Computed values

HSE06 with independent particles, at long wavelengths run on orthorhombic MoCs₂S₄ (space group Pnma, No. 62), wavelength: 405 finished: independent-particle refractive index n(λ → ∞) from the HSE06 band structure = 2.21, static birefringence Δn (HSE06, IPA) = 0.015
HSE06 with independent particles, at long wavelengths run on tetragonal Bi₂LuO₄Br (space group P4/mmm, No. 123), wavelength: 589 finished: independent-particle refractive index n(λ → ∞) from the HSE06 band structure = 2.23, static birefringence Δn (HSE06, IPA) = 0.075